1. Mo_Al near the amorphous Al2O3/MoS2 monolayer heterointerface, 2.3 Å deep in the a-Al2O3 layer measured from interface 1, bonded to 4 O: HSE06+D3(BJ) (remark: one site in one model; one charge is only metastable; includes a wider rearrangement of the stack; not converged with the cell's size; a broken-symmetry spin state; its depth differs with its charge; this method missed its lab check) transition level above valence band of monolayer MoS2 (0/-1) 2.95 eV, transition level below conduction band of monolayer MoS2 (0/-1) -0.83 eV, transition level above valence band of amorphous Al2O3 (0/-1) 3.59 eV, transition level below conduction band of amorphous Al2O3 (0/-1) 1.84 eV
2. Mo vacancy near the interface of amorphous SiO2 on monolayer MoS2, monolayer MoS2 side of interface 1, 3.1 Å in, site with 6 S neighbours: r2SCAN+rVV10 (remark: one site in one model; one charge is only metastable; a broken-symmetry spin state; the same calculation in HSE06 missed its lab check) transition level above valence band of monolayer MoS2 (+1/0) -0.15 eV
3. Mo vacancy near the interface of amorphous HfO2 on monolayer MoS2, monolayer MoS2 side of interface 2, 3.1 Å in, site with 6 S neighbours: TASK (remark: one site in one model; a metastable level in HSE06; the carrier is trapped on other atoms nearby; not converged with the cell's size; the same calculation in HSE06 missed its lab check) transition level above valence band of monolayer MoS2 (+1/0) 0.55 eV